DFT results

crystal; symmetry; case; theory; remark; result
Rb5HBr3F; Cm; on the lattice of Cs5HBr3F; r²SCAN; -; "mean nearest-neighbor separation 3.168 Å; average first-shell bond length around the Rb site 3.392 Å"
beta-NbNO; -; under biaxial strain of +1.5% in the (010) plane, other dimensions fixed; r²SCAN; -; "mean nearest-neighbor separation 2.012 Å; shortest N nearest-neighbour distance 2.054 Å; first-shell N bond distance (max.) 2.261 Å"
CdMg2O3; No. 156; -; r²SCAN; without LO-TO splitting; top zone-centre optical mode 626 1/cm
LaRu2Si2N; No. 139; under uniaxial strain of +1.5% in the [110] direction; r²SCAN; -; lowest zone-centre optic mode frequency (negative when imaginary) 52.11 1/cm
Cs2NaIrF6; Fm-3m; -; GGA-PBEsol; -; "lowest zone-centre optic mode frequency (negative when imaginary) 69.09 1/cm; orientation-averaged phonon thermal conductivity at 300 K 1.314 W m⁻¹ K⁻¹; isotropic average of the lattice thermal conductivity tensor at 300 K in the absence of isotopic disorder 1.314 W m⁻¹ K⁻¹"
Cd2Hg2SeTe3; Pmm2; -; TASK; -; calculated smallest direct gap 0.706 eV
SrYIn4; I-4m2; -; r2SCAN+SOC; -; electronic DOS in a window of about ±0.2 eV centered on the Fermi energy 0.556 states/eV per atom
NiIn4Cu2; No. 139; -; HSE; -; average volume per atom 18.1 Å³ per atom
CuCdZnO3; P-3m1; -; r2SCAN+rVV10; -; net magnetic moment μ 0.17 μ_B/atom
Hf3MoC4; No. 221; -; DFT-LDA; -; formation energy per atom -0.78 eV per atom
Mg4LaAl3; No. 123; -; r2SCAN+SOC; -; electronic DOS in a window of about ±0.2 eV centered on the Fermi energy 0.361 states/eV per atom
RuCu3Al4; P4/mmm; -; HSE; -; formation energy per atom -0.42 eV per atom
BaAuMg2Si; No. 107; using the BaAuIn2Si cell parameters; GGA-PBEsol; -; electron-phonon resistivity at 300 K 17.9 uOhm cm
CdZnGa6; P4/mmm; -; r2SCAN+D3(BJ); -; electronic DOS in a window of about ±0.2 eV centered on the Fermi energy 0.337 states/eV per atom
BeLiVO4; No. 82; -; DFT-LDA; without LO-TO splitting; top zone-centre optical mode 891 1/cm
MoIr4Al5; No. 123; -; r²SCAN; -; "ρ_calc 12.10 g cm⁻³; mean nearest-neighbor separation 2.598 Å; unit-cell parameter a 2.972 Å; c-axis lattice parameter 15.54 Å; mean distance d_avg of the 12 nearest atoms from the Mo site 2.804 Å"